First-principles data

## Sc3ZrAl8 (space group P3m1)
r²SCAN results
mean Bader basin volume (Sc): 12.6 Å³
mean Bader basin volume (Zr): 18.2 Å³
mean Bader basin volume (Al): 19.8 Å³

## Y2RuAg2 (space group I4/mmm)
r²SCAN results
nearest neighbours (Ag–Ag): 2.85 Å
nearest neighbours (Y–Ru): 2.97 Å

## GaGePtSc (space group #36)
r²SCAN results
quadrupole coupling size (Ga): 16.2 MHz
highest NQR line (Ga): 8.64 MHz
field gradient Vzz (Ge): 3.33 ×10²¹ V/m²
field gradient's asymmetry (Ge): 0.87
quadrupole coupling size (Ge): 15.8 MHz
highest NQR line (Ge): 2.46 MHz

## AuHfZn (space group #187)
r²SCAN results
states at the Fermi level per eV per atom of its element (Hf 5d): 1.19
states at the Fermi level per eV per atom of its element (Au 5d): 0.10
states at the Fermi level per eV per atom of its element (Zn 3d): 0.014